Computed values

When H2O adsorbed on a full inhibitor layer of 1,2,4-triazole (bound by triazole + OH* → C2H2N3* + H2O; 4.2 per nm²) on amorphous HfO2 with 6.7 OH per nm² (1.19 nm² cell) is calculated with r²SCAN+rVV10 (remark: one patch of a glass that a learned potential made), the d(O_ads–Hf_surf), shortest is 2.41 angstrom, the d(H_ads–O_surf), shortest is 1.80 angstrom and the total Bader charge of the adsorbed molecule is -0.01 e.